First-principles data

| Compound | Symmetry | Functional | Electrons per atom (filled shells, Sn 5p) | Band centre from the Fermi level (filled shells, Sn 5p) [eV] |
|---|---|---|---|---|
| cubic Nd3Rh4Sn13 | Pm-3n, No. 223 | r²SCAN | 2.5 | -3.23 |